Calculated properties

r2SCAN run on Ge2Al2Se5 (P-3m1), 2D sheet, 2 layers finished: conduction band minimum below the vacuum level = 5.27 eV